Calculated properties

Crystal, System, Theory, Remark, Stacking energy (enthalpy) relative to AbA BcB [meV per unit cell], Distance from the top atomic plane of the lower layer to the bottom atomic plane of the upper layer [angstrom], Electrostatic potential of the top vacuum region relative to the bottom one [mV]
a parallel bilayer of MoS2 with its upper layer shifted 5/12 of the cell's long diagonal from AbA AbA stacking, "under a vertical pressure of 8 GPa, sites lettered from the bottom, anions in capitals, AbA BcB is at 1/3", r2SCAN+rVV10, not checked against measurements, 30.77, 2.645, -93.5